When an O vacancy with one H 3.3 Å away (charge 0; as H on metal; the missing O was bonded to 3 In; the metals nearest to the vacant site are In at 1.6 Å, In at 2.1 Å, In at 2.4 Å, In at 3.1 Å and In at 3.8 Å) in amorphous In₂O₃ is calculated with HSE06 on r2SCAN geometries (remark: not checked against measurements; a learned potential made the glass; this form is never the stable one in HSE06), the standard deviation σ of the entire In, Ga and H hyperfine pattern in ESR is 224.5 mT, the overall ESR hyperfine broadening from In, Ga and H nuclei (standard deviation σ, single dominant nucleus excluded) is 140.2 mT and the spin delocalization (participation ratio, fraction of the ~180-atom cell) is 0.054. When an O vacancy holding one H (charge 0; as H on metal; the missing O was bonded to 2 In and 2 Zn; nearest metals Zn at 1.9 Å, In at 2.0 Å, In at 2.0 Å, Zn at 2.3 Å and Zn at 3.1 Å) in amorphous In-Ga-Zn oxide (In:Ga:Zn = 5:1:6) is calculated with HSE06 on r2SCAN geometries (remark: not checked against measurements; a learned potential made the glass; it may ionize in a larger cell; this form is never the stable one in HSE06), the standard deviation σ of the entire In, Ga and H hyperfine pattern in ESR is 273.5 mT, the overall ESR hyperfine broadening from In, Ga and H nuclei (standard deviation σ, single dominant nucleus excluded) is 36.0 mT and the spin delocalization (participation ratio, fraction of the ~160-atom cell) is 0.060. When an O vacancy with one H 3.1 Å away (charge 0; as H on metal; the missing O was bonded to 3 In and 1 Zn; the metals nearest to the vacant site are In at 1.8 Å, In at 2.2 Å, In at 2.2 Å, In at 3.4 Å and In at 3.5 Å) in amorphous InZnO_x (In/Zn = 2/1) is calculated with LAK on r2SCAN geometries (remark: not checked against measurements; a learned potential made the glass; the structure isn't a minimum in HSE06; this form is never the stable one in HSE06), the standard deviation σ of the entire In, Ga and H hyperfine pattern in ESR is 161.4 mT, the overall ESR hyperfine broadening from In, Ga and H nuclei (standard deviation σ, single dominant nucleus excluded) is 97.6 mT and the spin delocalization (participation ratio, fraction of the ~170-atom cell) is 0.070. When an O vacancy holding one H (charge 0; as H on metal; the missing O was bonded to 1 Ga and 2 Zn; nearest metals Zn at 1.6 Å, Zn at 2.0 Å, Ga at 2.3 Å, In at 3.1 Å and Ga at 3.4 Å) in amorphous oxide with a metal composition of In:Ga:Zn = 5:1:3 is calculated with r2SCAN (remark: not checked against measurements; a learned potential made the glass; it may ionize in a larger cell; this form is never the stable one in HSE06), the standard deviation σ of the entire In, Ga and H hyperfine pattern in ESR is 66.9 mT, the overall ESR hyperfine broadening from In, Ga and H nuclei (standard deviation σ, single dominant nucleus excluded) is 43.9 mT and the spin delocalization (participation ratio, fraction of the ~170-atom cell) is 0.064. We ran r2SCAN on an O vacancy holding one H (charge 0; as H on metal; the missing O was bonded to 1 In and 2 Zn; nearest metals Zn at 1.9 Å, In at 2.2 Å, Zn at 2.2 Å, In at 2.8 Å and Zn at 3.1 Å) in amorphous In-Ga-Zn oxide (In:Ga:Zn = 2:1:3) (remark: not checked against measurements; a learned potential made the glass; it may ionize in a larger cell; this form is never the stable one in HSE06) and found that its standard deviation σ of the entire In, Ga and H hyperfine pattern in ESR is 18.9 mT, its overall ESR hyperfine broadening from In, Ga and H nuclei (standard deviation σ, single dominant nucleus excluded) is 15.9 mT and its spin delocalization (participation ratio, fraction of the ~160-atom cell) is 0.038. We ran r2SCAN on an O vacancy (charge +1; the missing O was bonded to 2 Ga and 1 Zn; nearest metals Ga at 1.8 Å, Zn at 1.9 Å, Ga at 2.2 Å, Ga at 2.7 Å and Zn at 3.3 Å) in amorphous GaZnO_x (Ga/Zn = 2/1) (remark: not checked against measurements; a learned potential made the glass; this form is never the stable one in HSE06) and found that its standard deviation σ of the entire In, Ga and H hyperfine pattern in ESR is 87.8 mT, its overall ESR hyperfine broadening from In, Ga and H nuclei (standard deviation σ, single dominant nucleus excluded) is 5.4 mT and its spin delocalization (participation ratio, fraction of the ~170-atom cell) is 0.036. When an O vacancy holding two H (charge +1; as two H on metals; the missing O was bonded to 2 Ga and 1 Zn; nearest metals Ga at 1.8 Å, Ga at 2.2 Å, Zn at 2.3 Å, Ga at 2.9 Å and Ga at 3.2 Å) in amorphous GaZnO_x (Ga/Zn = 5/1) is calculated with LAK on r2SCAN geometries (remark: not checked against measurements; a learned potential made the glass; the structure isn't a minimum in HSE06; this form is never the stable one in HSE06), the standard deviation σ of the entire In, Ga and H hyperfine pattern in ESR is 19.9 mT, the overall ESR hyperfine broadening from In, Ga and H nuclei (standard deviation σ, single dominant nucleus excluded) is 10.2 mT and the spin delocalization (participation ratio, fraction of the ~170-atom cell) is 0.031. When an O vacancy with one H 3.6 Å away (charge 0; as H on metal; the missing O was bonded to 1 In, 2 Ga and 1 Zn; the metals nearest to the vacant site are Ga at 1.8 Å, Zn at 2.7 Å, Ga at 3.0 Å, Ga at 3.4 Å and Ga at 3.7 Å) in a-InGaZnO₄ at a low density of 4.75 g/cm³ is calculated with r2SCAN (remark: not checked against measurements; a learned potential made the glass; this form is never the stable one in HSE06), the standard deviation σ of the entire In, Ga and H hyperfine pattern in ESR is 171.4 mT, the overall ESR hyperfine broadening from In, Ga and H nuclei (standard deviation σ, single dominant nucleus excluded) is 4.0 mT and the spin delocalization (participation ratio, fraction of the ~170-atom cell) is 0.016. We ran LAK on r2SCAN geometries on an O vacancy holding one H (charge 0; as H on metal; the missing O was bonded to 3 Ga; nearest metals Ga at 1.6 Å, Ga at 1.8 Å, Ga at 2.3 Å, Ga at 3.3 Å and Ga at 3.7 Å) in amorphous Ga2O3 (remark: not checked against measurements; a learned potential made the glass; this form is never the stable one in HSE06) and found that its standard deviation σ of the entire In, Ga and H hyperfine pattern in ESR is 118.5 mT, its overall ESR hyperfine broadening from In, Ga and H nuclei (standard deviation σ, single dominant nucleus excluded) is 8.3 mT and its spin delocalization (participation ratio, fraction of the ~180-atom cell) is 0.028. We ran r2SCAN on an O vacancy holding one H (charge 0; as H on metal; the missing O was bonded to 1 In, 1 Ga and 2 Zn; nearest metals Ga at 1.9 Å, Zn at 2.0 Å, Zn at 2.3 Å, In at 2.8 Å and Ga at 3.6 Å) in amorphous In-Ga-Zn oxide (In:Ga:Zn = 1:3:6) (remark: not checked against measurements; a learned potential made the glass; it may ionize in a larger cell; this form is never the stable one in HSE06) and found that its standard deviation σ of the entire In, Ga and H hyperfine pattern in ESR is 601.1 mT, its overall ESR hyperfine broadening from In, Ga and H nuclei (standard deviation σ, single dominant nucleus excluded) is 8.7 mT and its spin delocalization (participation ratio, fraction of the ~150-atom cell) is 0.038. When an O vacancy holding one H (charge 0; as H on metal; the missing O was bonded to 3 In; nearest metals In at 2.1 Å, In at 2.2 Å, In at 2.8 Å, In at 3.5 Å and Zn at 3.6 Å) in amorphous InZnO_x (In/Zn = 1/5) is calculated with r2SCAN (remark: not checked against measurements; a learned potential made the glass; it may ionize in a larger cell; this form is never the stable one in HSE06), the standard deviation σ of the entire In, Ga and H hyperfine pattern in ESR is 640.2 mT, the overall ESR hyperfine broadening from In, Ga and H nuclei (standard deviation σ, single dominant nucleus excluded) is 5.8 mT and the spin delocalization (participation ratio, fraction of the ~150-atom cell) is 0.033.